DFT results

Crystal & Space group & System & Method & Remark & Result & observed \\
\hline
NaAlSnTe3Se & No. 1 & - & r²SCAN & doubtful & hole conductivity effective mass (directional harmonic mean) 1.130 mₑ & - \\
YTeH & No. 194 & - & optPBE-vdW & - & elastic tensor component C13 33.84 GPa; elastic tensor component C33 140.5 GPa; elastic tensor component C44 58.16 GPa; ν_VRH 0.191; longitudinal acoustic velocity (polycrystalline average) 4.785 km/s; S-wave velocity of the polycrystalline material 2.957 km/s & - \\
Cu2AlBSe4 & No. 82 & - & HSEsol & - & B0 86 GPa & - \\
TiNi2Al & P4/mmm & - & HSE06 & - & calculated band gap 0.00 eV & TiNi2Al (Heusler, Fm-3m): band gap = 0 eV (a metal, no gap) \\
Y2S2Se & No. 71 & +6.75% shear, axes [010] and [100] & GW (G0W0@PBEsol) & - & calculated direct band gap 3.184 eV & - \\
HfMoNi2Ge4 & P4mm & - & r²SCAN & - & total magnetic moment per atom 0.11 Bohr magnetons per atom & - \\
Ta4FeCo & I422 & +4.5% shear strain between [110] and [001] & r²SCAN & - & electronic density of states near the Fermi level (within about 0.2 eV) 0.930 states/eV per atom; E_strain 6.410 meV per atom; σ_shear 3.012 GPa & - \\
ordered CdSn0.5Ge0.5P2 & No. 82 & under biaxial strain of +1.2% in the (100) plane & r²SCAN & without LO-TO splitting & highest phonon wavenumber at q = 0 (without LO–TO splitting) 359 cm-1 & - \\
B4P3Sb & No. 156 & +0.5% uniaxial deformation along [1-100] & HSE12s & - & calculated band gap 0.47 eV & - \\
TiS & No. 194 & -2.4% uniaxial deformation along [1-100] & r²SCAN & - & unit-cell parameter a 3.217 Å; lattice constant c 6.444 Å; ρ 4.521 g/cm³; mean distance to the closest neighbouring atom 2.460 Å; shortest S nearest-neighbour distance 2.460 Å; largest S–ligand distance in the first coordination shell 2.476 Å & unstrained TiS (NiAs type, P63/mmc): a = 3.299, c = 6.38 Å (298 K); unstrained TiS (P63/mmc): density = 4.46 g/cm³ \\
KSrRhF6 & P312 & +1.5% biaxial strain in the (11-20) plane & r²SCAN+D3(BJ)-ATM & - & calculated band gap 2.62 eV & - \\
ScMnAsO & No. 129 & under biaxial strain of +1% in the (001) plane, other dimensions fixed & r²SCAN & - & wavenumber of the lowest-lying optical phonon at the Brillouin zone centre (negative if imaginary) 31.77 cm-1 & - \\
ordered HgSn0.5Si0.5Sb2 & No. 82 & - & SevenNet-0 (machine-learned potential) & - & ΔEf 0.06 eV/atom & - \\
Ti3Te4S2 & P1 & - & rVV10 & - & ρ 5.138 g/cm³; mean distance to the closest neighbouring atom 2.599 Å; unit-cell parameter a 6.301 Å; lattice constant b 6.319 Å; lattice constant c 6.845 Å; average distance from Te to its 3 nearest neighbors 2.836 Å & - \\
Sr3Lu4O9 & R32 & on the lattice of Ba3Lu4O9 & HISS+SOC & - & calculated band gap 5.23 eV & - \\
HfCu3Se3S & R3m & - & r²SCAN & - & ρ 5.867 g/cm³; mean distance to the closest neighbouring atom 2.409 Å; unit-cell parameter a 7.993 Å; lattice constant c 9.793 Å; average distance from S to its 4 nearest neighbors 2.359 Å; average distance from Se to its 4 nearest neighbors 2.501 Å & - \\